Formula	System	Method	Remark	Result
HCHO* dissociation to HCO* + H* on C6H6/Mo(110) with 1.7 C6H6 species/nm²	lateral cell area: 1.75 nm²	rev-vdW-DF2	this method missed its lab check on clean surfaces' barriers; any barrier to entering the layer is left out	apparent activation energy relative to the gas-phase reactant -2.01 eV
reaction RuCp2* → Ru(Cp)* + (Cp)* on Ru(10-11)	-	rev-vdW-DF2	this method missed its lab check; the saddle is mainly another motion than the bond's breaking	apparent activation energy relative to the gas-phase reactant -0.08 eV
decomposition of CH3CH(CH3)OH* into CH3CH(CH3)O* and H* over Rh(111) with MeCp preadsorbed at 1.9 × 10¹⁴ cm⁻²	lateral cell area: 1.57 nm²	optB88-vdW//rev-vdW-DF2	the same calculation in rev-vdW-DF2 missed its lab check on clean surfaces' barriers; any barrier to entering the layer is left out	apparent activation energy relative to the gas-phase reactant -0.20 eV
NH3* → NH2* + H* on Ir(111) already carrying 9.7 × 10¹⁴ O adatoms/cm²	lateral cell area: 1.03 nm²	RPBE//rev-vdW-DF2	the barrier may be too high, as the path starts above the reactants' lowest state; the layer rearranges into a higher form than its reference, and a lower one may exist; the search may have missed a lower arrangement of the layer	apparent activation energy relative to the gas-phase reactant 1.43 eV; transition-state energy relative to that on the clean surface, both referenced to the gas phase 0.79 eV